Calculated properties

When TiAg4SiTe6 in Cm, monoclinic is calculated with HSE06 hybrid DFT, the Ag2TiTe3–Ag2SiTe3 mixing energy (Cmc21 endmembers as reference) is -1.899 meV/atom.

When a neutral Te-on-S antisite in In2GeSTe2 in P3m1 (24-atom cell, from the pure elements) is calculated with r2SCAN+SOC, the defect formation energy is 0.3 eV.

When Pb substituting for Ga (site 4 of 4) in Ga4SeS3 in C2/m (1 in 24) is calculated with rVV10 (remark: doubtful: the moment doesn't fit the electron count, so bands are partly filled on this k-mesh), the net μ_spin per cell is 0.746 Bohr magnetons and the largest local spin magnetic moment μ_spin is 0.098 Bohr magnetons.

When arsenic substituting for germanium (site 2 of 2) in Y2Ge in P31m, trigonal (1 in 9) is calculated with r2SCAN meta-GGA, the energy of substitution is -1.0 eV.